Calculated properties

## Ni$_{3}$AlO$_{6}$ (space group R3, No. 146)
r2SCAN results
calculated band gap: 0.00 eV

## SmNbSi (space group P4/nmm, No. 129)
r2SCAN results
density: 6.92 g/cm³
energy above competing phases: -30 meV/atom
states at Fermi level: 0.36 per eV per atom

## LiRh$_{2}$Bi (space group Fm$\bar{3}$m, No. 225)
r2SCAN results
density: 11.23 g/cm³
energy above competing phases: 21 meV/atom
cohesive energy: 3.96 eV/atom
states at Fermi level: 0.52 per eV per atom

## SrPb$_{3}$S$_{4}$ (space group R$\bar{3}$m, No. 166)
HSE06 results
calculated band gap: 1.44 eV

## L10 PtCd(101) surface
r2SCAN results
surface energy: 1.18 J/m2

## Mg$_{2}$CdO$_{3}$ (space group P$\bar{3}$m1, No. 164)
HSE06 results
volume: 10.5 Å³/atom

## weberite-type La$_{3}$TaO$_{7}$ (space group Cmcm, No. 63), Sc on the Ta site
r2SCAN, against HSE06's band edges results
defect's acceptor level, above the valence-band top: 1.26 eV
defect's deepest level, from the nearer band edge: 1.26 eV

## CdSnBr$_{4}$ (space group C2/m, No. 12)
r2SCAN+rVV10 results
shear modulus: 8 GPa
Young's modulus: 22 GPa

## MgCd$_{3}$S$_{4}$ (space group P$\bar{4}$3m, No. 215)
r2SCAN results
electrons' distance to the next band at their edge: 1.93 eV
holes' least distance to the next band, among the states near their edge: 0.00 eV
hole mass in the lightest direction: 1.06 mₑ
hole mass in the heaviest direction: 1.06 mₑ
distance from the holes' edge to the other spin's: 0.00 eV
holes' distance to the next band at their edge: 0.00 eV

## HfPd$_{8}$ (space group I4/mmm, No. 139)
r2SCAN results
bulk modulus: 186 GPa

## BaPtSi$_{2}$ (space group Pmmn, No. 59), O at an interstitial site
r2SCAN results
binding energy of one added O atom: 4.35 eV
volume that one added O atom takes up: 9.2 Å³
change of the cell's net moment with one O atom added: 0.00 μB

## ZrMoMn (space group Cmcm)
r2SCAN results
net moment: 0.00 μB/atom